{"compound": "F diffusion along the coincidence interface of Ir(111) with O-terminated α-quartz SiO2(0001)", "system": "matched at 13:4 surface cells, rotated by 13.9°, SiO2 strained by -0.4% and -0.4%", "method": "DFT-PBEsol", "remark": "the same calculation in r2SCAN missed its lab check; an idealized interface; metastable, as the host can rebuild around the defect; some host atoms leave their sites in the lowest form; the defect probably lies lower away from the interface", "migration barrier of the interstitial F (along [-101]) [eV]": 1.35, "migration barrier of the interstitial F (along [1-21]) [eV]": 1.35}